Formula  Symmetry  System  Functional  Remark  Result
Nb₂Pd₃Se₈  Pbam, #55  V_Pd, lattice site 2a (0 0 0), growth environment most favourable for its incorporation  r²SCAN with HSE06 band edges  -  ΔE_f(q = +2) with the Fermi energy at the VBM 0.62 eV; ΔE_f(q = 0) with the Fermi energy at the VBM 1.40 eV; ΔE_f(q = -1) with the Fermi energy at the VBM 2.01 eV; ΔE_f(q = -2) with the Fermi energy at the VBM 2.88 eV
(100) cubic Laves phase HfCr₂ surface  -  top layer half a layer of Cr, then Hf  r2SCAN  -  work function Φ 3.97 eV
AgBi₃O₂(PO₄)₂  P1, #1  Sn_Bi, Wyck. 1a, frac. coords. 0.18 0.59 0.07  r²SCAN with HSE06 band edges  -  emission linewidth at 300 K for electron capture by the 0 charge state 0.66 eV
Ba4TiSb4  P42/nmc  C on Sb's site  r²SCAN+rVV10 with HSE06 band edges  -  no. of unpaired e⁻ (charge +1) 0.00; no. of unpaired e⁻ (charge 0) 1; no. of unpaired e⁻ (charge -1) 0.00
marrite (AgPbAsS₃)  -  V_As  r²SCAN with HSE06 band edges  -  emission linewidth at 300 K for electron capture by the 0 charge state 0.33 eV
Ca₅Si₂N₆  C2/m, #12  Li_Ca, site multiplicity 4, Wyckoff letter h, frac. coords 0 0.24 0.5  r²SCAN with HSE06 band edges  further charges may be stable  zero-phonon line for electron capture in charge state 0 3.17 eV; relaxation energy for electron capture in charge state 0 0.68 eV; average phonon energy for electron capture in charge state 0 64 meV; lower limit of the Huang-Rhys parameter for electron capture at q = 0 10.5; classical barrier for nonradiative electron capture in the 0 charge state 2.28 eV; emission peak energy for radiative electron capture in charge state 0 2.49 eV
wurtzite AlN  P63mc  Li on Al's site next to Y on Al's site  r2SCAN  -  (2-/-) double acceptor level above the valence band 1.48 eV
Cu2S  P43212  Cu vacancy, in the growth that favours it most  r²SCAN with HSE06 band edges  -  ΔE_f(q = 0) with the Fermi energy at the VBM 1.05 eV; ΔE_f(q = -1) with the Fermi energy at the VBM 1.12 eV
argutite (GeO₂)  -  (Si_Ge–V_Ge) defect complex  r2SCAN  the host may rearrange around Si_Ge–v_Ge(0); Si_Ge–v_Ge can rearrange into a lower defect  (2-/0) transition level above the valence band 0.52 eV
Mg₂HgCdSe₄  I4̄2m, #121  Mg_Cd, at the chemical potential limit most favorable to the defect  r²SCAN+rVV10 with HSE06 band edges  -  formation energy ΔE_f with the Fermi level at the center of the bandgap 0.02 eV
(010) Ca₂VN₃ surface  C2/c, #15  top layer 2 Ca, then 2 N, from the bulk band edges  HSE06  -  EA 0.38 eV
HfSiO₄  I4₁/amd, #141  (B_Si–Hᵢ) defect complex  r2SCAN  -  binding energy of the complex for B_Si⁰ + Hᵢ⁺ -> (B_Si–Hᵢ)⁺ (> 0 is attractive) 0.65 eV; binding energy of the complex for B_Si⁻ + Hᵢ⁺ -> (B_Si–Hᵢ)⁰ (> 0 is attractive) 1.23 eV; binding energy of the complex for B_Si⁻ + Hᵢ⁻ -> (B_Si–Hᵢ)²⁻ (> 0 is attractive) -0.76 eV
CsNa8B21O36  I-4  -  r2SCAN  -  volume 11.3 A^3/atom
(011̄2) BiGaF₆ surface  R3̄, #148  top layer F, then 2 F, from the bulk band edges  HSE06  -  VBM depth below vacuum 9.35 eV
(101̄0) Ba₃Co(CN)₃ surface  P6₃/m, #176  top layer N, then Ba, from the bulk band edges  HSE06  -  EA 0.82 eV
(100) Sc₃IrC₄ surface  Immm, #71  top layer Sc₃IrC₄, then Sc₃IrC₄  r2SCAN  -  direction-averaged surface stress (tensile positive) 0.6 N/m
Zn2BeO3  Imm2  V on Zn's site, in the growth that favours it most  r²SCAN with HSE06 band edges  further charges may be stable  formation energy ΔE_f with the Fermi level at the center of the bandgap 0.08 eV
Pd(NO₃)₂  P2₁/c, #14  Cl_O, 4e site (0.03, 0.19, 0.21)  r²SCAN+rVV10 with HSE06 band edges  -  (0/+) donor level above the valence band 0.87 eV; (0/+) donor level below the conduction band 2.67 eV; (-/0) acceptor level above the valence band 2.25 eV; (-/0) acceptor level below the conduction band 1.29 eV
(100) L12 Zr₃Al surface  -  top layer 2 Zr, then ZrAl  r2SCAN  -  work function Φ 4.04 eV
Bi4Ti3O12  Pc  interstitial Bi  r²SCAN with HSE06 band edges  From another starting structure this defect rearranged the whole cell, so a lower form exists, its energies are upper limits, and its levels may be wrong  (-/+) transition level above the valence band 3.31 eV; (-/+) transition level below the conduction band 0.52 eV
Mg₂TeS  P3m1, #156  V_Te  HSE06  further charges may be stable  (+/2+) double donor level above the valence band 0.89 eV; (+/2+) double donor level below the conduction band 1.51 eV; (0/+) donor level above the valence band 0.94 eV; (0/+) donor level below the conduction band 1.46 eV
AlVO₄  C2/m, #12  F_O, Wyckoff position 4i (0.14, 0, 0.01)  r²SCAN with HSE06 band edges  further charges may be stable  (0/+) donor level above the valence band 2.48 eV; (0/+) donor level below the conduction band 1.39 eV
(001) YRhGe surface  Pnma, #62  top layer Y, then Ge  r2SCAN  -  direction-averaged surface stress (tensile positive) 1.6 N/m
Heusler Co2MnSb  Fm-3m  (100) surface, ending in half a plane of MnSb over 2 Co  r2SCAN  -  local magnetic moment of the topmost Mn atoms 3.96 Bohr magnetons; local magnetic moment of the topmost Co atoms 1.53 Bohr magnetons